Relaxed structures from a DFT study of C on O's site next to Zn on Ga's site in Ga2O3 (C2/m)

They can include metastable forms and reference structures, such as a clean host or a free molecule. Learned potentials proposed many of the starting structures, and made any amorphous part.

A periodic cell (CGa67O101Zn, charge -1), relaxed in DD-r2SCAN (26.5% exact exchange):
170
Lattice="-3.3153 -4.5262 -11.2031 -1.3831 -12.0698 5.6015 -10.7797 6.0349 -5.6015" pbc="T T T"
Ga -13.402 1.496 -15.166
O -12.941 -4.541 -13.392
O -12.951 -1.523 -13.401
O -12.973 1.483 -13.403
Ga -10.104 -3.029 -12.857
Ga -10.102 -0.022 -12.862
O -9.104 -4.527 -12.574
O -9.113 -1.531 -12.574
Ga -13.276 -6.049 -12.231
Ga -13.297 -3.03 -12.242
Ga -13.313 -0.018 -12.244
O -5.326 -4.531 -11.573
O -11.428 -3.027 -11.565
O -11.436 -0.021 -11.572
O -11.411 -6.05 -11.539
O -13.468 -1.519 -10.852
O -13.434 -7.554 -10.829
O -7.368 -6.034 -10.849
O -13.45 -4.543 -10.836
O -7.373 -3.033 -10.839
Ga -5.498 -6.04 -10.16
Ga -5.486 -3.015 -10.172
Ga -11.591 -1.512 -10.178
Ga -11.608 1.504 -10.183
Ga -11.582 -10.553 -10.139
Ga -11.575 -7.545 -10.11
Ga -11.584 -4.535 -10.134
O -3.595 -6.048 -9.871
O -9.69 -4.519 -9.863
O -9.71 1.492 -9.863
O -9.699 -1.516 -9.844
O -9.678 -7.547 -9.733
Ga -8.706 -0.01 -9.574
Ga -8.68 -9.076 -9.532
Ga -8.684 -6.015 -9.534
Ga -8.703 -3.019 -9.545
O -11.953 -12.079 -9.024
O -11.895 -9.058 -8.965
O -5.823 -7.551 -9.017
O -11.892 -6.033 -8.961
O -5.799 -4.521 -9.032
O -11.943 -3.007 -9.017
O -5.821 -1.516 -9.012
O -11.94 0.004 -9.023
O -11.838 3.058 -9.033
O -8.235 -12.11 -7.788
O -8.121 -9.182 -7.835
O -8.121 -5.91 -7.836
O -8.235 -2.98 -7.791
O -8.261 0.017 -7.805
Ga -5.383 -10.578 -7.256
Ga -5.399 -4.534 -7.259
Ga -11.478 -3 -7.256
Ga -11.482 0.009 -7.263
Ga -11.467 3.027 -7.253
Ga -5.385 -13.582 -7.248
Ga -11.431 -9.043 -7.172
Ga -5.426 -7.559 -7.232
Ga -11.429 -6.049 -7.169
Ga -5.393 -1.511 -7.247
O -4.382 -12.086 -6.974
O -10.481 -10.619 -6.982
O -4.405 -9.063 -6.976
O -4.419 -6.049 -6.979
O -10.478 -4.474 -6.978
O -4.41 -3.021 -6.971
O -10.493 -1.488 -6.974
O -10.497 1.513 -6.973
O -10.476 4.53 -6.99
Zn -8.578 -7.546 -6.713
Ga -2.535 -3.041 -6.659
Ga -8.603 1.519 -6.663
Ga -8.594 -13.591 -6.626
Ga -8.572 -10.573 -6.643
Ga -8.572 -4.52 -6.642
Ga -8.595 -1.495 -6.638
C -10.536 -7.547 -6.384
O -6.704 -13.608 -5.957
O -6.668 -10.634 -5.951
O -6.714 -1.475 -5.956
O -6.733 1.533 -5.977
O -12.888 -9.113 -5.948
O -6.673 -7.551 -5.893
O -12.882 -5.977 -5.943
O -6.675 -4.464 -5.945
O -8.768 3.017 -5.268
O -8.747 -12.133 -5.236
O -8.668 -9.293 -5.156
O -8.669 -5.804 -5.153
O -2.711 -4.55 -5.237
O -8.747 -2.96 -5.237
O -2.716 -1.503 -5.24
O -8.763 0.015 -5.249
O -10.905 -7.547 -4.792
Ga -6.869 -12.073 -4.563
Ga -6.873 -9.058 -4.563
Ga -13.035 -7.545 -4.648
Ga -6.878 -6.033 -4.558
Ga -6.885 -3.016 -4.559
Ga -6.899 0.002 -4.565
Ga -6.896 3.02 -4.575
O -11.084 -4.518 -4.253
O -4.971 -15.094 -4.249
O -4.966 -12.089 -4.236
O -4.978 -9.056 -4.227
O -4.989 -6.036 -4.216
O -4.992 -2.998 -4.223
O -11.066 -1.516 -4.244
O -5.009 0.021 -4.227
O -11.065 1.499 -4.249
Ga -4.009 -10.568 -3.952
Ga -10.044 -9.109 -4.026
Ga -10.039 -5.989 -4.016
Ga -10.077 -3.02 -3.961
Ga -10.086 -0.009 -3.952
Ga -10.085 3.006 -3.958
Ga -3.988 -13.591 -3.946
Ga -4.005 -7.544 -3.95
Ga -4.03 -4.519 -3.947
Ga -4.029 -1.487 -3.943
O -7.157 -10.588 -3.386
O -7.247 -7.546 -3.394
O -7.166 -4.498 -3.374
O -7.223 -1.5 -3.399
O -7.244 1.512 -3.419
O -3.566 -13.585 -2.18
O -3.577 -10.548 -2.186
O -9.711 -9.022 -2.246
O -3.55 -7.536 -2.186
O -9.698 -6.061 -2.236
O -3.547 -4.511 -2.191
O -9.623 -3.032 -2.192
O -3.544 -1.503 -2.191
O -3.544 1.498 -2.186
Ga -6.755 -10.559 -1.631
Ga -6.772 -7.535 -1.647
Ga -6.752 -4.517 -1.618
Ga -6.776 -1.509 -1.636
O -5.778 -6.034 -1.351
O -11.86 -4.527 -1.363
O -5.791 -12.075 -1.333
O -5.789 -9.039 -1.339
O -5.783 -3.003 -1.307
Ga -3.91 -12.058 -1.051
Ga -3.899 -9.04 -1.029
Ga -9.974 -7.542 -1.044
Ga -3.887 -6.027 -1.035
Ga -9.966 -4.533 -1.042
Ga -3.885 -3.01 -1.029
Ga -3.893 -0.002 -1.028
O -2.028 -9.037 -0.361
O -8.117 -7.543 -0.375
O -2.021 -6.03 -0.366
O -2.013 -3.015 -0.365
O -8.1 -4.537 -0.348
O -10.135 -6.03 0.349
O -4.085 -10.532 0.381
O -4.059 -7.536 0.369
O -4.054 -4.524 0.354
Ga -2.203 -10.561 1.031
Ga -2.182 -7.554 1.034
Ga -2.185 -4.534 1.045
O -6.376 -6.044 1.343
O -6.393 -9.039 1.371
Ga -5.408 -10.542 1.662
Ga -5.387 -7.541 1.662
O -2.436 -12.113 2.173
O -2.523 -9.063 2.193
O -2.49 -6.054 2.178
Ga -2.065 -12.068 3.953

A periodic cell (CGa67O101Zn, charge +3), relaxed in r2SCAN:
170
Lattice="-3.3555 -4.5596 -11.2827 -1.3864 -12.1589 5.6413 -10.8701 6.0794 -5.6413" pbc="T T T"
Ga -13.525 1.505 -15.282
O -13.019 -4.579 -13.511
O -13.034 -1.521 -13.509
O -13.041 1.501 -13.51
Ga -10.157 -2.997 -12.97
Ga -10.176 0.076 -12.94
O -9.191 -1.469 -12.675
O -9.202 -4.538 -12.627
Ga -13.419 -6.085 -12.367
Ga -13.398 -3.031 -12.397
Ga -13.383 -0.021 -12.336
O -5.392 -4.554 -11.671
O -11.506 -3.02 -11.676
O -11.513 0.009 -11.632
O -11.512 -6.084 -11.541
O -13.551 -4.554 -11.009
O -13.57 -7.566 -10.895
O -7.449 -6.071 -10.914
O -7.466 -3.054 -10.933
O -13.558 -1.543 -10.926
Ga -11.654 -7.721 -10.386
Ga -11.67 -4.439 -10.342
Ga -5.569 -3.051 -10.254
Ga -11.701 -10.648 -10.219
Ga -5.553 -6.079 -10.228
Ga -11.689 -1.521 -10.207
Ga -11.684 1.463 -10.219
O -9.821 -7.571 -9.862
O -3.646 -6.086 -9.932
O -9.779 -1.533 -9.904
O -9.789 1.508 -9.907
O -9.826 -4.577 -9.826
Ga -8.791 -9.1 -9.607
Ga -8.771 -6.076 -9.625
Ga -8.787 -3.047 -9.619
Ga -8.793 -0.011 -9.612
O -12.034 -12.148 -9.076
O -12.051 -9.056 -9.082
O -5.92 -7.583 -9.055
O -5.898 -4.56 -9.078
O -12.017 -3.051 -9.06
O -5.938 -1.541 -9.095
O -12.059 -0.029 -9.055
O -12.066 2.95 -9.013
O -12.311 -5.81 -8.833
O -8.28 -9.109 -7.851
C -13.154 -5.522 -7.929
O -8.328 -12.13 -7.834
O -8.339 -6.026 -7.835
O -8.294 -3.032 -7.846
O -8.305 -0.008 -7.845
Ga -5.46 -13.658 -7.272
Ga -5.478 -10.627 -7.317
Ga -11.543 -8.944 -7.299
Ga -5.426 -7.601 -7.291
Ga -5.374 -4.572 -7.319
Ga -11.384 -3.246 -7.279
Ga -5.505 -1.564 -7.326
Ga -11.569 -0.08 -7.289
Ga -11.559 2.985 -7.241
Zn -10.772 -5.61 -7.095
O -10.597 4.548 -7.072
O -4.461 -12.139 -7.005
O -10.604 -10.536 -7.03
O -4.449 -9.132 -6.991
O -10.502 -7.474 -7.007
O -4.412 -6.096 -7.013
O -4.437 -3.031 -6.997
O -10.571 -1.597 -6.996
O -10.581 1.458 -6.993
Ga -8.683 -13.661 -6.697
Ga -8.695 -10.613 -6.686
Ga -8.635 -7.611 -6.683
O -12.979 -5.895 -6.711
Ga -8.474 -4.505 -6.652
Ga -2.517 -3.098 -6.711
Ga -8.672 -1.506 -6.678
Ga -8.677 1.512 -6.693
O -6.808 -13.682 -6.002
O -6.781 -10.629 -5.987
O -12.91 -9.039 -5.995
O -6.77 -7.584 -5.988
O -6.691 -4.562 -5.984
O -6.784 -1.532 -5.979
O -6.792 1.532 -5.999
O -8.859 -12.147 -5.289
O -8.832 -9.111 -5.28
O -8.817 -6.039 -5.279
O -2.683 -4.553 -5.29
O -8.803 -3.06 -5.274
O -8.827 -0.01 -5.28
O -8.842 3.049 -5.3
O -2.673 -1.514 -5.19
Ga -7.004 -12.166 -4.599
Ga -6.966 -9.113 -4.591
Ga -6.903 -6.09 -4.57
Ga -6.911 -3.026 -4.557
Ga -6.95 0.003 -4.591
Ga -6.952 3.053 -4.605
Ga -13.071 -7.755 -4.46
O -11.161 -4.574 -4.403
O -5.04 -15.221 -4.305
O -5.087 -12.194 -4.292
Ga -4.142 -10.662 -4.286
O -11.177 -7.614 -4.305
O -11.159 -1.536 -4.259
O -5.015 -0.001 -4.306
O -5.042 -9.116 -4.222
O -4.997 -6.095 -4.247
O -5.013 -3.046 -4.247
O -11.169 1.515 -4.246
Ga -4.081 -13.707 -3.975
Ga -10.172 -9.138 -3.989
Ga -4 -7.61 -3.961
Ga -10.174 -6.099 -3.996
Ga -4.014 -4.567 -3.977
Ga -10.16 -3.054 -3.994
Ga -10.169 -0.004 -3.992
Ga -10.17 3.037 -3.993
Ga -4.074 -1.525 -3.912
O -7.27 1.531 -3.452
O -7.322 -10.634 -3.448
O -7.288 -7.602 -3.423
O -7.269 -4.562 -3.438
O -7.274 -1.512 -3.406
O -3.363 -10.899 -2.506
O -3.713 -13.679 -2.172
O -9.716 -9.13 -2.218
O -3.57 -7.614 -2.176
O -9.731 -6.09 -2.229
O -3.576 -4.542 -2.196
O -9.715 -3.058 -2.209
O -3.557 -1.507 -2.174
O -3.572 1.528 -2.225
Ga -6.892 -10.616 -1.681
Ga -6.802 -7.616 -1.654
Ga -6.788 -4.573 -1.679
Ga -6.824 -1.504 -1.629
O -5.926 -12.159 -1.419
O -5.775 -9.162 -1.414
O -5.816 -6.094 -1.362
O -11.983 -4.557 -1.443
O -5.847 -3.031 -1.336
Ga -10.057 -7.615 -1.065
Ga -10.082 -4.591 -1.076
Ga -3.913 -6.043 -1.047
Ga -3.925 -3.034 -1.025
Ga -3.929 0.017 -1.034
Ga -3.942 -8.989 -0.909
Ga -4.193 -12.316 -0.849
O -2.055 -9.173 -0.378
O -8.157 -7.609 -0.372
O -8.168 -4.586 -0.405
O -2.042 -6.092 -0.348
O -2.041 -3.045 -0.328
O -4.09 -10.688 0.285
O -10.216 -6.069 0.338
O -4.097 -7.576 0.404
O -4.103 -4.542 0.368
Ga -2.21 -10.511 1.105
Ga -2.183 -7.546 1.057
Ga -2.21 -4.535 1.067
O -6.405 -9.1 1.33
O -6.441 -6.048 1.373
Ga -5.455 -10.623 1.66
Ga -5.46 -7.565 1.693
O -2.475 -12.147 2.074
O -2.582 -9.065 2.228
O -2.566 -6.058 2.203
Ga -2.103 -12.168 3.934

A periodic cell (CGa67O101Zn, net moment 1 μB), relaxed in r2SCAN:
170
Lattice="-3.3555 -4.5596 -11.2827 -1.3864 -12.1589 5.6413 -10.8701 6.0794 -5.6413" pbc="T T T"
Ga -13.512 1.515 -15.266
O -13.05 -4.568 -13.485
O -13.055 -1.526 -13.489
O -13.064 1.513 -13.491
Ga -10.19 -3.03 -12.949
Ga -10.152 0.028 -12.947
O -9.196 -4.553 -12.662
O -9.183 -1.523 -12.669
Ga -13.405 -6.088 -12.326
Ga -13.399 -3.046 -12.327
Ga -13.4 -0.004 -12.33
O -11.512 0.007 -11.65
O -11.517 -6.09 -11.622
O -5.386 -4.571 -11.645
O -11.518 -3.043 -11.639
O -13.581 -7.595 -10.938
O -7.446 -6.082 -10.918
O -13.564 -4.57 -10.916
O -7.443 -3.056 -10.924
O -13.566 -1.521 -10.928
Ga -11.685 1.537 -10.257
Ga -11.685 -10.62 -10.222
Ga -11.695 -7.609 -10.227
Ga -5.552 -6.082 -10.233
Ga -11.684 -4.57 -10.211
Ga -5.547 -3.046 -10.236
Ga -11.68 -1.516 -10.245
O -3.638 -6.081 -9.924
O -9.773 -4.569 -9.91
O -9.775 -1.531 -9.914
O -9.767 1.516 -9.918
O -9.785 -7.611 -9.824
Ga -8.779 -9.136 -9.611
Ga -8.78 -6.086 -9.612
Ga -8.782 -3.05 -9.624
Ga -8.779 -0.017 -9.635
O -12.049 -12.149 -9.079
O -12.052 -9.106 -9.129
O -5.902 -7.601 -9.077
O -5.902 -4.566 -9.081
O -12.042 -3.037 -9.08
O -5.9 -1.534 -9.074
O -12.028 0.013 -9.089
O -11.952 3.077 -9.072
O -12.023 -6.096 -9.039
O -8.267 -12.195 -7.854
O -8.259 -9.154 -7.854
O -8.324 0.003 -7.855
O -8.327 -6.097 -7.837
O -8.32 -3.045 -7.849
Ga -5.43 -10.651 -7.31
Zn -11.603 -9.11 -7.302
Ga -5.431 -7.608 -7.305
Ga -5.432 -4.564 -7.308
Ga -11.572 -3.052 -7.307
Ga -5.45 -1.526 -7.299
Ga -11.575 -0.005 -7.313
Ga -11.56 3.039 -7.286
Ga -11.607 -6.13 -7.248
O -4.436 -12.17 -7.03
O -10.511 -10.668 -7.003
O -4.439 -9.128 -7.017
O -4.443 -6.087 -7.02
O -10.593 -4.573 -7.024
O -4.45 -3.041 -7.016
O -10.583 -1.524 -7.024
O -10.581 1.513 -7.012
O -10.561 4.557 -7.046
Ga -8.66 -13.693 -6.685
Ga -8.644 -10.678 -6.692
Ga -8.613 -7.659 -6.696
Ga -8.67 -4.564 -6.691
Ga -2.55 -3.049 -6.703
Ga -8.674 -1.521 -6.694
Ga -8.678 1.52 -6.7
C -10.574 -7.541 -6.309
O -6.765 -13.705 -5.995
O -6.739 -10.684 -5.998
O -6.771 -7.605 -6
O -13.003 -6.043 -5.982
O -6.757 -4.536 -6.009
O -6.788 -1.51 -5.999
O -6.802 1.541 -6.011
O -12.995 -9.096 -5.939
O -8.81 -12.204 -5.272
O -2.72 -4.572 -5.276
O -8.838 -3.021 -5.287
O -2.796 -1.495 -5.271
O -8.844 0.005 -5.286
O -8.842 3.044 -5.3
O -8.715 -9.253 -5.233
O -8.743 -5.953 -5.235
O -10.924 -7.589 -4.872
Ga -13.222 -7.606 -4.653
Ga -6.928 -12.174 -4.591
Ga -6.898 -9.144 -4.572
Ga -6.91 -6.065 -4.586
Ga -6.957 -3.037 -4.601
Ga -6.974 0.009 -4.59
Ga -6.956 3.054 -4.591
O -5.022 -15.207 -4.269
O -5.019 -12.17 -4.263
O -5.008 -9.117 -4.269
O -5.02 -6.084 -4.264
O -11.163 -4.55 -4.29
O -5.055 -3.042 -4.252
O -11.168 -1.509 -4.274
O -5.076 0.024 -4.254
O -11.162 1.523 -4.266
Ga -4.028 -13.689 -3.975
Ga -4.034 -10.648 -3.978
Ga -10.078 -9.191 -4.03
Ga -4.018 -7.597 -3.974
Ga -10.087 -5.994 -4.009
Ga -4.046 -4.553 -3.977
Ga -10.175 -3.02 -3.987
Ga -4.112 -1.505 -3.959
Ga -10.173 0.005 -3.974
Ga -10.166 3.039 -3.976
O -7.258 -10.66 -3.417
O -7.283 -7.599 -3.438
O -7.271 -4.546 -3.425
O -7.302 -1.517 -3.43
O -7.322 1.532 -3.438
O -3.597 -13.67 -2.194
O -3.596 -10.628 -2.201
O -9.756 -9.089 -2.249
O -3.564 -7.592 -2.201
O -9.752 -6.11 -2.243
O -3.568 -4.546 -2.206
O -9.7 -3.046 -2.218
O -3.577 -1.515 -2.205
O -3.56 1.505 -2.207
Ga -6.825 -7.587 -1.662
Ga -6.811 -4.548 -1.659
Ga -6.836 -1.513 -1.655
Ga -6.83 -10.631 -1.645
O -5.861 -12.158 -1.355
O -5.839 -9.108 -1.367
O -5.823 -6.073 -1.379
O -11.958 -4.563 -1.384
O -5.835 -3.024 -1.338
Ga -3.972 -12.141 -1.054
Ga -10.053 -4.558 -1.051
Ga -3.931 -9.109 -1.04
Ga -10.054 -7.598 -1.032
Ga -3.919 -6.072 -1.046
Ga -3.923 -3.034 -1.04
Ga -3.93 -0.002 -1.039
O -2.042 -9.118 -0.36
O -8.173 -7.595 -0.372
O -2.036 -6.074 -0.363
O -8.171 -4.57 -0.396
O -2.034 -3.036 -0.357
O -10.224 -6.082 0.334
O -4.12 -10.618 0.377
O -4.09 -7.596 0.36
O -4.091 -4.555 0.36
Ga -2.218 -10.638 1.037
Ga -2.206 -7.602 1.044
Ga -2.202 -4.562 1.049
O -6.438 -9.109 1.379
O -6.413 -6.089 1.362
Ga -5.453 -10.627 1.673
Ga -5.423 -7.604 1.669
O -2.448 -12.2 2.19
O -2.543 -9.13 2.203
O -2.545 -6.083 2.2
Ga -2.076 -12.164 3.988
Ga -2.085 -9.123 3.978

A periodic cell (CGa67O101Zn, charge -1), relaxed in r2SCAN:
170
Lattice="-3.3555 -4.5596 -11.2827 -1.3864 -12.1589 5.6413 -10.8701 6.0794 -5.6413" pbc="T T T"
Ga -13.525 1.507 -15.271
O -13.05 -4.574 -13.487
O -13.06 -1.534 -13.495
O -13.083 1.494 -13.497
Ga -10.195 -0.021 -12.955
Ga -10.199 -3.051 -12.95
O -9.19 -4.56 -12.666
O -9.199 -1.542 -12.665
Ga -13.395 -6.093 -12.318
Ga -13.417 -3.052 -12.33
Ga -13.433 -0.018 -12.333
O -5.382 -4.565 -11.652
O -11.539 -0.02 -11.653
O -11.514 -6.094 -11.619
O -11.531 -3.049 -11.645
O -13.553 -7.61 -10.909
O -7.44 -6.079 -10.927
O -13.569 -4.575 -10.915
O -7.444 -3.055 -10.918
O -13.587 -1.53 -10.931
Ga -11.71 1.515 -10.255
Ga -11.684 -10.631 -10.21
Ga -11.678 -7.601 -10.18
Ga -5.554 -6.084 -10.231
Ga -11.686 -4.569 -10.205
Ga -5.541 -3.037 -10.242
Ga -11.694 -1.523 -10.25
O -3.635 -6.092 -9.942
O -9.777 -4.553 -9.93
O -9.787 -1.527 -9.912
O -9.798 1.503 -9.93
O -9.766 -7.603 -9.79
Ga -8.758 -9.143 -9.593
Ga -8.762 -6.059 -9.595
Ga -8.783 -3.041 -9.611
Ga -8.785 -0.01 -9.64
O -12.066 -12.168 -9.088
O -5.889 -7.607 -9.081
O -5.863 -4.554 -9.096
O -12.056 -3.029 -9.082
O -5.887 -1.526 -9.076
O -12.054 0.004 -9.088
O -11.953 3.079 -9.097
O -12.009 -9.126 -9.029
O -12.007 -6.077 -9.025
O -8.181 -9.247 -7.887
O -8.182 -5.957 -7.888
O -8.325 0.016 -7.86
O -8.299 -12.2 -7.843
O -8.299 -3.002 -7.846
Ga -5.436 -13.682 -7.302
Ga -5.435 -10.656 -7.309
Ga -5.481 -7.615 -7.285
Ga -5.45 -4.568 -7.312
Ga -11.574 -3.023 -7.31
Ga -5.443 -1.522 -7.3
Ga -11.58 0.008 -7.317
Ga -11.566 3.049 -7.306
Ga -11.524 -9.106 -7.226
Ga -11.522 -6.098 -7.224
O -10.564 4.563 -7.051
O -4.426 -12.175 -7.026
O -10.57 -10.696 -7.035
O -4.449 -9.13 -7.029
O -4.463 -6.095 -7.032
O -10.567 -4.508 -7.031
O -4.454 -3.044 -7.022
O -10.583 -1.5 -7.026
O -10.587 1.524 -7.025
Zn -8.659 -7.603 -6.762
Ga -8.669 -13.692 -6.675
Ga -8.647 -10.651 -6.692
Ga -8.647 -4.553 -6.691
Ga -2.563 -3.063 -6.707
Ga -8.67 -1.506 -6.687
Ga -8.678 1.529 -6.711
C -10.613 -7.602 -6.448
O -6.763 -13.707 -5.997
O -6.728 -10.709 -5.99
O -12.993 -9.18 -5.99
O -12.987 -6.022 -5.985
O -6.734 -4.5 -5.985
O -6.773 -1.487 -5.996
O -6.792 1.543 -6.017
O -6.74 -7.606 -5.936
O -8.822 -12.221 -5.276
O -2.739 -4.583 -5.277
O -8.822 -2.984 -5.277
O -2.745 -1.515 -5.28
O -8.838 0.015 -5.289
O -8.843 3.039 -5.307
O -8.743 -9.358 -5.196
O -8.744 -5.85 -5.193
O -10.996 -7.603 -4.825
Ga -13.142 -7.601 -4.677
Ga -6.928 -12.163 -4.594
Ga -6.933 -9.125 -4.596
Ga -6.938 -6.077 -4.59
Ga -6.944 -3.037 -4.589
Ga -6.957 0.003 -4.596
Ga -6.955 3.043 -4.606
O -5.014 -15.205 -4.277
O -5.011 -12.178 -4.264
O -5.023 -9.122 -4.256
O -11.175 -4.552 -4.28
O -11.157 -1.528 -4.273
O -5.053 0.021 -4.255
O -11.155 1.51 -4.278
O -5.034 -6.082 -4.246
O -5.036 -3.021 -4.249
Ga -4.024 -13.69 -3.971
Ga -4.045 -10.645 -3.978
Ga -10.123 -9.177 -4.05
Ga -4.042 -7.6 -3.976
Ga -10.119 -6.032 -4.04
Ga -4.066 -4.553 -3.973
Ga -10.16 -3.042 -3.986
Ga -4.065 -1.499 -3.968
Ga -10.169 -0.009 -3.977
Ga -10.168 3.028 -3.983
O -7.226 -10.665 -3.411
O -7.317 -7.601 -3.42
O -7.234 -4.532 -3.398
O -7.292 -1.511 -3.424
O -7.314 1.524 -3.444
O -9.777 -9.09 -2.26
O -3.587 -13.685 -2.195
O -3.599 -10.625 -2.201
O -3.572 -7.592 -2.201
O -9.764 -6.105 -2.249
O -3.569 -4.544 -2.206
O -9.691 -3.054 -2.207
O -3.566 -1.514 -2.205
O -3.565 1.508 -2.202
Ga -6.827 -7.591 -1.662
Ga -6.809 -10.637 -1.645
Ga -6.806 -4.55 -1.632
Ga -6.831 -1.52 -1.65
O -5.836 -9.106 -1.352
O -5.825 -6.079 -1.363
O -11.954 -4.561 -1.375
O -5.838 -12.164 -1.345
O -5.831 -3.025 -1.314
Ga -3.941 -12.147 -1.059
Ga -10.052 -7.597 -1.051
Ga -3.931 -9.107 -1.038
Ga -3.92 -6.072 -1.043
Ga -10.045 -4.565 -1.049
Ga -3.918 -3.033 -1.036
Ga -3.925 -0.003 -1.036
O -2.044 -9.105 -0.362
O -8.179 -7.599 -0.374
O -2.036 -6.075 -0.366
O -2.028 -3.037 -0.365
O -8.162 -4.57 -0.347
O -10.214 -6.075 0.349
O -4.117 -10.61 0.38
O -4.09 -7.592 0.369
O -4.086 -4.557 0.355
Ga -2.218 -10.64 1.039
Ga -2.197 -7.61 1.042
Ga -2.2 -4.568 1.053
O -6.44 -9.106 1.383
O -6.422 -6.088 1.355
Ga -5.447 -10.62 1.676
Ga -5.426 -7.597 1.676
O -2.463 -12.201 2.189
O -2.549 -9.13 2.208
O -2.514 -6.1 2.193
Ga -2.076 -12.157 3.979
